Relaxed structures from a DFT study of the gas-phase oxidative addition Ir(C2H4)Cp + N2H4 → Ir(C2H4)(NH2)2Cp

They can include metastable forms and fragments. Learned potentials proposed many of the starting structures.

A free molecule (7 C, 13 H, 1 Ir and 2 N atoms, singlet), relaxed in ωB97X-D3(BJ):
23
pbc="F F F"
Ir 0.171 -0.02 0.022
C -0.149 -0.769 -1.931
H -1.165 -0.574 -2.291
H 0.186 -1.806 -2.014
C 0.82 0.27 -1.953
H 0.559 1.258 -2.347
H 1.874 -0.006 -2.037
C -1.287 -0.491 1.732
H -1.232 -1.414 2.309
C -0.573 0.702 2.01
H 0.121 0.858 2.834
C -0.883 1.666 0.978
H -0.515 2.69 0.928
C -1.766 1.037 0.058
H -2.198 1.495 -0.832
C -2.004 -0.312 0.515
H -2.648 -1.049 0.035
N 1.99 0.77 0.536
H 2.689 0.084 0.262
H 2.184 1.578 -0.049
N 1.328 -1.72 0.1
H 0.714 -2.531 0.127
H 1.784 -1.715 1.01

The reactants' complex (7 C, 13 H, 1 Ir and 2 N atoms, singlet), relaxed in ωB97X-D3(BJ):
23
pbc="F F F"
Ir 0.194 0.094 -0.072
C -1.254 1.09 -1.183
H -1.398 2.147 -0.925
H -2.217 0.58 -1.342
C -0.124 0.716 -2.027
H 0.558 1.499 -2.38
H -0.272 -0.059 -2.797
C 1.253 1.652 0.955
H 1.191 2.71 0.702
C 0.468 0.97 1.961
H -0.323 1.406 2.568
C 0.911 -0.378 1.996
H 0.499 -1.164 2.628
C 2.029 -0.531 1.089
H 2.616 -1.436 0.939
C 2.242 0.723 0.46
H 3.008 0.947 -0.281
N -2.002 -1.937 0.234
H -2.747 -2.365 -0.309
H -2.323 -1.037 0.573
N -0.88 -1.647 -0.618
H -0.261 -2.45 -0.581
H -1.168 -1.53 -1.588
